{"formula": "AlCuRhHf", "sg": "F-43m", "xc": "GGA-PBEsol", "Debye temperature Θ_D from the average sound velocity [K]": 273.1}
{"formula": "ordered InP0.8As0.2", "sg": "Imm2", "xc": "GFN1-xTB (tight binding)", "Debye temperature Θ_D from the average sound velocity [K]": 244.3}
{"formula": "GaP", "sg": "P4_2/mnm", "lab value": "GaP (zincblende, F-43m): Debye temperature = 456 K", "xc": "GGA-PBEsol", "Debye temperature Θ_D from the average sound velocity [K]": 370.5}
{"formula": "In2Sc3P2N3", "sg": "C2/m", "xc": "PET-OMAD-S (machine-learned potential)", "Debye temperature Θ_D from the average sound velocity [K]": 434.7}
{"formula": "Al2NiCo5", "sg": "I4/mmm", "xc": "PET-OMat-S (machine-learned potential)", "Debye temperature Θ_D from the average sound velocity [K]": 365.0}
{"formula": "Ag2NaKTe2", "sg": "P-3m1", "xc": "GGA-PBEsol", "Debye temperature Θ_D from the average sound velocity [K]": 182.6}
{"formula": "Mn3BeSe4", "sg": "Cm", "xc": "SevenNet-0+D3(BJ) (machine-learned potential)", "remark": "doubtful", "Debye temperature Θ_D from the average sound velocity [K]": 219.6}
{"formula": "B1 CsBr", "lab value": "CsBr (CsCl type, Pm-3m): Debye temperature = 130 K (calorimetric)", "xc": "PET-OMAD-S (machine-learned potential)", "Debye temperature Θ_D from the average sound velocity [K]": 111.4}
{"formula": "Ta2NbHfC4", "sg": "P2/m", "xc": "GGA-PBEsol", "Debye temperature Θ_D from the average sound velocity [K]": 619.1}
{"formula": "ordered Ba0.25Ca0.75O", "sg": "P4/mmm", "xc": "GGA-PBEsol", "Debye temperature Θ_D from the average sound velocity [K]": 479.9}
{"formula": "SnCdLi2Br6", "sg": "R3", "xc": "GGA-PBEsol", "Debye temperature Θ_D from the average sound velocity [K]": 165.4}
{"formula": "ZnCaSrTeO6", "sg": "Cm", "xc": "HSE06 hybrid DFT", "Debye temperature Θ_D from the average sound velocity [K]": 433.3}
{"formula": "YInS3", "sg": "Pnma", "xc": "GGA-PBEsol", "Debye temperature Θ_D from the average sound velocity [K]": 222.8}
{"formula": "Cu2LuLaO2Se2", "sg": "P4mm", "xc": "GGA-PBEsol", "Debye temperature Θ_D from the average sound velocity [K]": 263.0}
{"formula": "GaHgCl", "sg": "P3m1", "xc": "r²SCAN+rVV10", "Debye temperature Θ_D from the average sound velocity [K]": 88.38}
{"formula": "AlLaSeS", "sg": "Pm", "xc": "PET-OMat-S (machine-learned potential)", "Debye temperature Θ_D from the average sound velocity [K]": 301.1}
{"formula": "Ga2Al2As3Bi", "sg": "Fmm2", "xc": "GGA-PBEsol", "Debye temperature Θ_D from the average sound velocity [K]": 293.6}
{"formula": "VB4", "sg": "Immm", "xc": "GGA-PBEsol", "Debye temperature Θ_D from the average sound velocity [K]": 1286}
{"formula": "Ga3AsS2", "sg": "Immm", "xc": "HSE06 hybrid DFT", "Debye temperature Θ_D from the average sound velocity [K]": 340.3}
{"formula": "SrTaNO2", "sg": "I4cm", "xc": "HSE06 hybrid DFT", "Debye temperature Θ_D from the average sound velocity [K]": 501.7}
{"formula": "Cd2Be2S3Te", "sg": "R3m", "xc": "GGA-PBEsol", "Debye temperature Θ_D from the average sound velocity [K]": 281.7}
{"formula": "CuAu-ordered Al0.5Ga0.5N", "sg": "P-4m2", "xc": "PET-OMAD-S (machine-learned potential)", "Debye temperature Θ_D from the average sound velocity [K]": 707.6}
{"formula": "ordered Ga0.2Al0.8As", "sg": "Imm2", "xc": "PET-MAD-S 1.6 (machine-learned potential)", "Debye temperature Θ_D from the average sound velocity [K]": 367.4}
{"formula": "NbTa3C2N2", "sg": "Pmm2", "xc": "GGA-PBEsol", "Debye temperature Θ_D from the average sound velocity [K]": 580.4}
{"formula": "Ga3PAs2", "sg": "Imm2", "xc": "PET-OMAD-S (machine-learned potential)", "Debye temperature Θ_D from the average sound velocity [K]": 332.8}
{"formula": "TaAlBa2O6", "sg": "Fm-3m", "xc": "r2SCAN meta-GGA", "Debye temperature Θ_D from the average sound velocity [K]": 528.7}
{"formula": "CaMg2AsBi", "sg": "P3m1", "xc": "GGA-PBEsol", "Debye temperature Θ_D from the average sound velocity [K]": 275.3}
{"formula": "Ba4H4At3Br", "sg": "I4mm", "xc": "GGA-PBEsol", "Debye temperature Θ_D from the average sound velocity [K]": 165.7}
{"formula": "RuNbTi", "sg": "I4mm", "xc": "HSE06 hybrid DFT", "Debye temperature Θ_D from the average sound velocity [K]": 488.3}
{"formula": "Cu3InS2", "sg": "C2/m", "xc": "GGA-PBEsol", "Debye temperature Θ_D from the average sound velocity [K]": 219.2}
{"formula": "GaIn3TeSe3", "sg": "Pm", "xc": "PET-MAD-S 1.6 (machine-learned potential)", "Debye temperature Θ_D from the average sound velocity [K]": 189.4}
{"formula": "SrAgO2", "sg": "P4/mmm", "xc": "GGA-PBEsol", "Debye temperature Θ_D from the average sound velocity [K]": 384.0}